DFT results

| crystal | symmetry | functional | result |
|---|---|---|---|
| ZnVO3 | #2 | r2SCAN+U | modulus of the vanadium nuclear quadrupole coupling e²Qq/h 5.67 MHz; frequency of the uppermost V NQR line 1.20 MHz |
| Mg14GaSb | #187 | r2SCAN | modulus of the antimony nuclear quadrupole coupling e²Qq/h 106 MHz; frequency of the uppermost Sb NQR line 31.7 MHz |
| nabimusaite (KCa12Si4O18(SO4)2F) | - | r2SCAN | modulus of the sulfur nuclear quadrupole coupling e²Qq/h 1.64 MHz; frequency of the uppermost S NQR line 0.821 MHz; principal component of the electric field gradient at the fluorine site -0.94 ×10²¹ V/m²; electric field gradient asymmetry η at the fluorine nucleus 0.00 |
| RbV3O6(SeO3)2 | #173 | r2SCAN | modulus of the vanadium nuclear quadrupole coupling e²Qq/h 7.85 MHz; frequency of the uppermost V NQR line 1.61 MHz |
| Mg2Pd3Sn | #166 | r2SCAN | modulus of the palladium nuclear quadrupole coupling e²Qq/h 157 MHz; frequency of the uppermost Pd NQR line 44.2 MHz; principal component of the electric field gradient at the tin site -19.1 ×10²¹ V/m²; electric field gradient asymmetry η at the tin nucleus 0.00 |
| La2Ir3CuSn4 | #115 | r2SCAN | modulus of the copper nuclear quadrupole coupling e²Qq/h 10.6 MHz; frequency of the uppermost Cu NQR line 5.32 MHz |
| CuInTeO6 | P42nm | r2SCAN | modulus of the indium nuclear quadrupole coupling e²Qq/h 99.1 MHz; frequency of the uppermost In NQR line 16.3 MHz; principal component of the electric field gradient at the tellurium site -2.74 ×10²¹ V/m²; electric field gradient asymmetry η at the tellurium nucleus 0.20 |
| La2NiGaSe5 | #36 | r2SCAN | modulus of the gallium nuclear quadrupole coupling e²Qq/h 5.88 MHz; frequency of the uppermost Ga NQR line 3.04 MHz |
| Sc2IrCu | #123 | r2SCAN | modulus of the copper nuclear quadrupole coupling e²Qq/h 5.94 MHz; frequency of the uppermost Cu NQR line 2.97 MHz |
| VMo2Si | #131 | r2SCAN | modulus of the molybdenum nuclear quadrupole coupling e²Qq/h 3.56 MHz; frequency of the uppermost Mo NQR line 1.04 MHz; principal component of the electric field gradient at the silicon site -0.82 ×10²¹ V/m²; electric field gradient asymmetry η at the silicon nucleus 0.39 |
| CaPdAg | #74 | r2SCAN | modulus of the palladium nuclear quadrupole coupling e²Qq/h 175 MHz; frequency of the uppermost Pd NQR line 52.3 MHz; principal component of the electric field gradient at the silver site -12.5 ×10²¹ V/m²; electric field gradient asymmetry η at the silver nucleus 0.26 |
| SnBiSb | P3m1 | r2SCAN+rVV10 | modulus of the antimony nuclear quadrupole coupling e²Qq/h 24.4 MHz; frequency of the uppermost Sb NQR line 7.33 MHz |
| La2N2Se | C2/c | r2SCAN | modulus of the nitrogen nuclear quadrupole coupling e²Qq/h 2.53 MHz; frequency of the uppermost N NQR line 2.04 MHz; principal component of the electric field gradient at the selenium site -3.27 ×10²¹ V/m²; electric field gradient asymmetry η at the selenium nucleus 0.31 |
| SrCaRu | #12 | r2SCAN+rVV10 | modulus of the calcium nuclear quadrupole coupling e²Qq/h 2.78 MHz; frequency of the uppermost Ca NQR line 0.571 MHz; principal component of the electric field gradient at the ruthenium site 9.20 ×10²¹ V/m²; electric field gradient asymmetry η at the ruthenium nucleus 0.24; modulus of the ruthenium nuclear quadrupole coupling e²Qq/h 102 MHz; frequency of the uppermost Ru NQR line 30.4 MHz |
| BaPd2In | #194 | r2SCAN | modulus of the palladium nuclear quadrupole coupling e²Qq/h 145 MHz; frequency of the uppermost Pd NQR line 43.4 MHz; principal component of the electric field gradient at the indium site 19.7 ×10²¹ V/m²; electric field gradient asymmetry η at the indium nucleus 0.00; modulus of the indium nuclear quadrupole coupling e²Qq/h 368 MHz; frequency of the uppermost In NQR line 61.3 MHz |
| Ca2AuBi | #123 | r2SCAN+rVV10 | modulus of the bismuth nuclear quadrupole coupling e²Qq/h 350 MHz; frequency of the uppermost Bi NQR line 58.3 MHz |
| ScCuZn3 | #11 | r2SCAN | modulus of the copper nuclear quadrupole coupling e²Qq/h 6.33 MHz; frequency of the uppermost Cu NQR line 3.18 MHz |
| Sc4Ni2Ru | #166 | r2SCAN | modulus of the ruthenium nuclear quadrupole coupling e²Qq/h 7.22 MHz; frequency of the uppermost Ru NQR line 2.17 MHz |
| Y3PdAl3Ge2 | #189 | r2SCAN | modulus of the germanium nuclear quadrupole coupling e²Qq/h 49.2 MHz; frequency of the uppermost Ge NQR line 8.20 MHz |
| Nd2O2S (neodymium oxysulfide) | #164 | r2SCAN | modulus of the sulfur nuclear quadrupole coupling e²Qq/h 1.86 MHz; frequency of the uppermost S NQR line 0.931 MHz |
| MgHfTi | #63 | r2SCAN | modulus of the hafnium nuclear quadrupole coupling e²Qq/h 779 MHz; frequency of the uppermost Hf NQR line 162 MHz; principal component of the electric field gradient at the titanium site -1.02 ×10²¹ V/m²; electric field gradient asymmetry η at the titanium nucleus 0.92; modulus of the titanium nuclear quadrupole coupling e²Qq/h 6.06 MHz; frequency of the uppermost Ti NQR line 1.18 MHz |
| CsCaCuH4 | #11 | r2SCAN | modulus of the calcium nuclear quadrupole coupling e²Qq/h 1.44 MHz; frequency of the uppermost Ca NQR line 0.306 MHz; principal component of the electric field gradient at the copper site -1.78 ×10²¹ V/m²; electric field gradient asymmetry η at the copper nucleus 0.38; modulus of the copper nuclear quadrupole coupling e²Qq/h 9.47 MHz; frequency of the uppermost Cu NQR line 4.85 MHz |
| LaMgPdCu | #160 | r2SCAN | modulus of the magnesium nuclear quadrupole coupling e²Qq/h 13.0 MHz; frequency of the uppermost Mg NQR line 3.91 MHz; principal component of the electric field gradient at the palladium site 9.03 ×10²¹ V/m²; electric field gradient asymmetry η at the palladium nucleus 0.00; modulus of the palladium nuclear quadrupole coupling e²Qq/h 144 MHz; frequency of the uppermost Pd NQR line 43.2 MHz |
| HgCd2Se2S | #36 | r2SCAN+rVV10 | modulus of the sulfur nuclear quadrupole coupling e²Qq/h 4.79 MHz; frequency of the uppermost S NQR line 2.62 MHz |
| Ba2CaSbO6 | #148 | r2SCAN | modulus of the calcium nuclear quadrupole coupling e²Qq/h 0.061 MHz; frequency of the uppermost Ca NQR line 0.013 MHz; principal component of the electric field gradient at the antimony site 0.06 ×10²¹ V/m²; electric field gradient asymmetry η at the antimony nucleus 0.00; modulus of the antimony nuclear quadrupole coupling e²Qq/h 0.744 MHz; frequency of the uppermost Sb NQR line 0.223 MHz |
| GdCuSnTe3 | Cmcm | r2SCAN+rVV10 | modulus of the copper nuclear quadrupole coupling e²Qq/h 2.81 MHz; frequency of the uppermost Cu NQR line 1.42 MHz; principal component of the electric field gradient at the tin site -4.80 ×10²¹ V/m²; electric field gradient asymmetry η at the tin nucleus 0.55 |
| CsRbGa2Br8 | #148 | r2SCAN+rVV10 | modulus of the rubidium nuclear quadrupole coupling e²Qq/h 0.539 MHz; frequency of the uppermost Rb NQR line 0.270 MHz; principal component of the electric field gradient at the gallium site -0.76 ×10²¹ V/m²; electric field gradient asymmetry η at the gallium nucleus 0.00; modulus of the gallium nuclear quadrupole coupling e²Qq/h 3.13 MHz; frequency of the uppermost Ga NQR line 1.57 MHz |
| GaSbS | Cmc21 | r2SCAN+rVV10 | modulus of the antimony nuclear quadrupole coupling e²Qq/h 150 MHz; frequency of the uppermost Sb NQR line 42.2 MHz; principal component of the electric field gradient at the sulfur site -7.03 ×10²¹ V/m²; electric field gradient asymmetry η at the sulfur nucleus 0.68; modulus of the sulfur nuclear quadrupole coupling e²Qq/h 11.8 MHz; frequency of the uppermost S NQR line 6.33 MHz |
| Sc3Zr2TaN6 | #12 | r2SCAN | modulus of the tantalum nuclear quadrupole coupling e²Qq/h 238 MHz; frequency of the uppermost Ta NQR line 50.3 MHz |
| HfTi2TaN4 | #10 | r2SCAN | modulus of the tantalum nuclear quadrupole coupling e²Qq/h 126 MHz; frequency of the uppermost Ta NQR line 25.0 MHz |
| K2HgBrCl3 | #166 | r2SCAN+rVV10 | modulus of the chlorine nuclear quadrupole coupling e²Qq/h 28.0 MHz; frequency of the uppermost Cl NQR line 14.0 MHz |
| Sr2MgAg3Sb4 | P-4m2 | r2SCAN+rVV10 | modulus of the magnesium nuclear quadrupole coupling e²Qq/h 1.63 MHz; frequency of the uppermost Mg NQR line 0.490 MHz |